Simulation summary

Q: What does DFT-LDA give for hexagonal AlCu (P-6m2) (+2% uniaxial deformation along [1-100], cell otherwise fixed) (remark: doubtful)?
A: The uniaxial normal stress (compression negative) is 3.735 GPa.

Q: What does GGA-PBEsol give for trigonal Sb4TeSe (P-3m1) (+2.25% uniaxial deformation along [0001], cell otherwise fixed)?
A: The uniaxial normal stress (compression negative) is 1.267 GPa.

Q: What does GGA-PBE give for tetragonal Ni3Cu2Al5 (P4/mmm) (+3% uniaxial deformation along [110])?
A: The uniaxial normal stress (compression negative) is 4.450 GPa.

Task: estimate the rev-vdW-DF2 result for wurtzite ZnS (P63mc) (+0.75% uniaxial strain along [0001]).
Answer: uniaxial normal stress (compression negative) 0.693 GPa

Task: estimate the GGA-PBEsol result for orthorhombic CdZnSnO4 (Imma) (-4.5% uniaxial deformation along [100], cell otherwise fixed).
Answer: uniaxial normal stress (compression negative) -8.859 GPa

Q: What does GGA-PBE give for tetragonal Co4AgCu3 (I4/mmm) (+0.8% uniaxial deformation along [001]) (remark: doubtful)?
A: The uniaxial normal stress (compression negative) is 1.055 GPa.

Task: estimate the GGA-PBEsol result for rhombohedral Cu2InAlO4 (R-3m) (+3% uniaxial deformation along [0001], cell otherwise fixed) (remark: doubtful).
Answer: uniaxial normal stress (compression negative) 12.73 GPa

Q: What does GGA-PBEsol give for orthorhombic In2GaSb2Bi (Imm2) (-4.5% uniaxial deformation along [001], cell otherwise fixed)?
A: The uniaxial normal stress (compression negative) is -2.815 GPa.

Q: What does r²SCAN give for δ3-molybdenum mononitride (-3% uniaxial deformation along [0001])?
A: The uniaxial normal stress (compression negative) is -17.26 GPa.

Task: estimate the GGA-PBE result for tetragonal NaZnP (P4/nmm) (+3% uniaxial deformation along [001]).
Answer: uniaxial normal stress (compression negative) 1.700 GPa

Q: What does GGA-PBEsol give for tetragonal LiLaBi2 (P4/nmm) (+1.5% uniaxial deformation along [110], cell otherwise fixed)?
A: The uniaxial normal stress (compression negative) is 1.344 GPa.

Task: estimate the SevenNet-l3i5 (machine-learned potential) result for Na2PF (P3) (+1.5% uniaxial strain along [0001], other dimensions held).
Answer: uniaxial normal stress (compression negative) 1.725 GPa

Q: What does r²SCAN give for LaYAl2O6 (R32) (+1.2% uniaxial strain along [11-20])?
A: The uniaxial normal stress (compression negative) is 3.929 GPa.

Q: What does rev-vdW-DF2 give for orthorhombic Ge2TeSe (Pmc21) (-3.6% uniaxial deformation along [100])?
A: The uniaxial normal stress (compression negative) is -1.591 GPa.

Q: What does GGA-PBEsol give for cubic potassium tantalum oxide (KTaO3) (Pm-3m) (+3% uniaxial deformation along [110])?
A: The uniaxial normal stress (compression negative) is 8.315 GPa.

Q: What does GGA-PBE give for hexagonal W2Mo3N5 (P-6m2) (+2.4% uniaxial deformation along [0001], cell otherwise fixed)?
A: The uniaxial normal stress (compression negative) is 15.40 GPa.